Mg2TiTa2N6 [C2/m], electrons by HSE06 + spin-orbit coupling → maximum PF/τ at 300 K with a Seebeck coefficient of at least 100 μV/K in magnitude 9.1 ×10¹⁰ W/(m K² s)
PtAsP [P213], p-type carriers by r2SCAN + spin-orbit coupling (remark: The undoped crystal's own electrons and holes change the coefficient by 10 μV/K or more up to 10¹⁸ per cm³ at 900 K, and the second set's often at heavier doping and lower temperature too. Those values hang on the gap, and on giving electrons and holes the same relaxation time. r2SCAN usually makes a gap too narrow. HSE06 gives these bands a gap of 1.10 eV) → (PF/τ)_max (300 K) 26 ×10¹⁰ W/(m K² s), (PF/τ)_max (600 K) 69 ×10¹⁰ W/(m K² s), (PF/τ)_max (900 K) 110 ×10¹⁰ W/(m K² s)
alpha-platinic oxide [P-3m1], p-type carriers by r2SCAN + spin-orbit coupling → (PF/τ)_max (300 K) 28 ×10¹⁰ W/(m K² s), (PF/τ)_max (600 K) 47 ×10¹⁰ W/(m K² s), (PF/τ)_max (900 K) 60 ×10¹⁰ W/(m K² s)
ScSiSe3 [R-3], electron carriers by r2SCAN + spin-orbit coupling → (PF/τ)_max (300 K) 17 ×10¹⁰ W/(m K² s), (PF/τ)_max (600 K) 34 ×10¹⁰ W/(m K² s), (PF/τ)_max (900 K) 45 ×10¹⁰ W/(m K² s)
B2 barium monotelluride, electron carriers by HSE06 + spin-orbit coupling → (PF/τ)_max (300 K) 8.0 ×10¹⁰ W/(m K² s), (PF/τ)_max (600 K) 28 ×10¹⁰ W/(m K² s), (PF/τ)_max (900 K) 56 ×10¹⁰ W/(m K² s)
GaInTeO6 [P-31c], electron carriers by r2SCAN + spin-orbit coupling → (PF/τ)_max (300 K) 2.1 ×10¹⁰ W/(m K² s), (PF/τ)_max (600 K) 5.7 ×10¹⁰ W/(m K² s), (PF/τ)_max (900 K) 10 ×10¹⁰ W/(m K² s)
V2SrF12 [P-4m2], electron carriers by HSE06 + spin-orbit coupling (remark: The electrons are so heavy that they may hop rather than move in bands, which the calculation assumes) → (PF/τ)_max (300 K) 8.5 ×10¹⁰ W/(m K² s), (PF/τ)_max (600 K) 10 ×10¹⁰ W/(m K² s), (PF/τ)_max (900 K) 8.9 ×10¹⁰ W/(m K² s)
Rb2Bi2Se3O9F2 [Cm], electron carriers by r2SCAN + spin-orbit coupling → (PF/τ)_max (300 K) 3.8 ×10¹⁰ W/(m K² s), (PF/τ)_max (600 K) 9.7 ×10¹⁰ W/(m K² s), (PF/τ)_max (900 K) 14 ×10¹⁰ W/(m K² s)
Ca5SrO6 [C2/m], p-type carriers by HSE06 + spin-orbit coupling → (PF/τ)_max (300 K) 20 ×10¹⁰ W/(m K² s), (PF/τ)_max (600 K) 56 ×10¹⁰ W/(m K² s), (PF/τ)_max (900 K) 79 ×10¹⁰ W/(m K² s)
calcium metaborate(I), electron carriers by HSE06 + spin-orbit coupling → (PF/τ)_max (300 K) 3.1 ×10¹⁰ W/(m K² s), (PF/τ)_max (600 K) 9.0 ×10¹⁰ W/(m K² s), (PF/τ)_max (900 K) 16 ×10¹⁰ W/(m K² s)
Ga2Sr3O6 [I4/mmm], electron carriers by HSE06 + spin-orbit coupling → (PF/τ)_max (300 K) 3.0 ×10¹⁰ W/(m K² s), (PF/τ)_max (600 K) 8.6 ×10¹⁰ W/(m K² s), (PF/τ)_max (900 K) 14 ×10¹⁰ W/(m K² s)
Cd2P3Cl [C2/c], p-type carriers by r2SCAN + spin-orbit coupling → (PF/τ)_max (300 K) 5.9 ×10¹⁰ W/(m K² s), (PF/τ)_max (600 K) 18 ×10¹⁰ W/(m K² s), (PF/τ)_max (900 K) 29 ×10¹⁰ W/(m K² s)
SnGeTe2 [Pm], holes by HSE06 + spin-orbit coupling → (PF/τ)_max (300 K) 16 ×10¹⁰ W/(m K² s), (PF/τ)_max (600 K) 50 ×10¹⁰ W/(m K² s), (PF/τ)_max (900 K) 85 ×10¹⁰ W/(m K² s)
barium gallate (BaGa2O4) [Ama2], p-type carriers by r2SCAN + spin-orbit coupling → (PF/τ)_max (300 K) 15 ×10¹⁰ W/(m K² s), (PF/τ)_max (600 K) 19 ×10¹⁰ W/(m K² s), (PF/τ)_max (900 K) 19 ×10¹⁰ W/(m K² s)
ZrPbTl2Se4 [C2/c], electron carriers by r2SCAN + spin-orbit coupling (remark: The undoped crystal's own electrons and holes change the coefficient by 10 μV/K or more up to 10¹⁸ per cm³ at 900 K, and the second set's often at heavier doping and lower temperature too. Those values hang on the gap, and on giving electrons and holes the same relaxation time. r2SCAN usually makes a gap too narrow. HSE06 gives these bands a gap of 0.82 eV) → maximum PF/τ at 300 K with a Seebeck coefficient of at least 100 μV/K in magnitude 2.7 ×10¹⁰ W/(m K² s)
Dion–Jacobson rubidium calcium tantalate, electron carriers by HSE06 + spin-orbit coupling → (PF/τ)_max (300 K) 3.9 ×10¹⁰ W/(m K² s), (PF/τ)_max (600 K) 9.7 ×10¹⁰ W/(m K² s), (PF/τ)_max (900 K) 18 ×10¹⁰ W/(m K² s)